First-principles data

Q: What does r2SCAN meta-GGA give for H_i at the TiSi(111)/Si(001) interface (1.12×10¹⁴ per cm²) (remark: an idealized interface; this method failed its lab check)?
A: The energy of an interstitial in Si away from the interface, relative to the main interface site is 1.99 eV, the ΔE (interface interstitial minus main interface site) is 0.00 eV and the E_rel of an interstitial in the TiSi interior vs. the main interface site is 0.52 eV.